YUPu2N4 (No. 10) by r²SCAN => formation energy -1.69 eV per atom
Ti5AuIn4 (P4/mmm) by r²SCAN => formation energy -0.30 eV per atom
La5As4N (No. 79) by r2SCAN+rVV10 => formation energy -1.68 eV per atom
ZrSi (Pnma) by r²SCAN => formation energy -0.98 eV per atom; vs lab value: ZrSi (phase not stated): formation enthalpy -154.9 kJ/mol